DFT results

With PBEsol, we obtain for a neutral O vacancy (site 2 of 5) in PbGe4O9 (space group C2) (28-atom cell, from the pure elements) an energy of formation of 3.60 eV.
With r2SCAN, we obtain for a neutral As vacancy (site 1 of 4) in Ga7P3As4 (space group Imm2) (28-atom cell, from the pure elements) an energy of formation of 3.53 eV.